Simulation summary

## Zr12Mn2CuAu [Cmmm]
PET-OMat-S (machine-learned potential) results
E_f: -0.10 eV atom⁻¹

## Rb4AlInGa4 [Imm2]
PET-OMat-S (machine-learned potential) results
E_f: -0.09 eV atom⁻¹